1. Ti3MoAl2 (P-3m1): phonons alone in r2SCAN, at 300 K electron λ_mfp (300 K, r2SCAN) 8.5 nm
2. Zr4CN3 (R-3m): phonons alone in r2SCAN, at 300 K electron λ_mfp (300 K, r2SCAN) 5.9 nm
3. HoPt (Pnma): phonons alone in r2SCAN, at 300 K electron λ_mfp (300 K, r2SCAN) 8.4 nm
4. YCu4P2 (P4_2/mnm): phonons alone in r2SCAN, at 300 K electron λ_mfp (300 K, r2SCAN) 11.9 nm